Simulation summary

LaLuO2Cl2 [Imma] by PBE => average distance from Lu to its 4 nearest neighbors 2.205 Å